Computed values

crystal, space group, method, result, measured
NbIrCuAl5, P3m1, PET-OMat-S (machine-learned potential), C44 62.08 GPa; Poisson's ratio from the Hill-averaged bulk and shear moduli 0.326; polycrystalline longitudinal sound velocity 5.472 km s⁻¹; polycrystalline shear wave velocity 2.778 km s⁻¹; elastic-constant Debye temperature TD 369.3 K, -
Sc4PtNi2Sn, R-3m, MACE-MPA-0 (machine-learned potential), C44 16.85 GPa; Poisson's ratio from the Hill-averaged bulk and shear moduli 0.400; polycrystalline longitudinal sound velocity 4.122 km s⁻¹; polycrystalline shear wave velocity 1.684 km s⁻¹; elastic-constant Debye temperature TD 216.1 K, -
Cu3Au-type Cu3Pd, -, PBEsol, C44 88.24 GPa; Poisson's ratio from the Hill-averaged bulk and shear moduli 0.354; polycrystalline longitudinal sound velocity 5.024 km s⁻¹; polycrystalline shear wave velocity 2.386 km s⁻¹; elastic-constant Debye temperature TD 347.2 K, "Cu3Pd (disordered fcc (A1), Fm-3m): Debye temperature 323 K (calorimetric)"
SbInF6, R-3, PET-MAD-S 1.6 (machine-learned potential), C44 31.40 GPa; Poisson's ratio from the Hill-averaged bulk and shear moduli 0.092; polycrystalline longitudinal sound velocity 2.830 km s⁻¹; polycrystalline shear wave velocity 1.897 km s⁻¹; elastic-constant Debye temperature TD 245.3 K, -
Cu2Sc2Ba3O5S2, #139, MACE-MPA-0 (machine-learned potential), C44 43.76 GPa; Poisson's ratio from the Hill-averaged bulk and shear moduli 0.283; polycrystalline longitudinal sound velocity 5.040 km s⁻¹; polycrystalline shear wave velocity 2.771 km s⁻¹; elastic-constant Debye temperature TD 357.4 K, -
La2Rh4PdBi3, P-4m2, MACE-MPA-0 (machine-learned potential), C44 21.29 GPa; Poisson's ratio from the Hill-averaged bulk and shear moduli 0.397; polycrystalline longitudinal sound velocity 3.316 km s⁻¹; polycrystalline shear wave velocity 1.371 km s⁻¹; elastic-constant Debye temperature TD 163.7 K, -
ZnBi2Te, R3m, rev-vdW-DF2, C44 10.53 GPa; Poisson's ratio from the Hill-averaged bulk and shear moduli 0.305, -
Zn5Pd4Ir, #123, PET-MAD-S 1.6 (machine-learned potential), C44 83.34 GPa; Poisson's ratio from the Hill-averaged bulk and shear moduli 0.362, -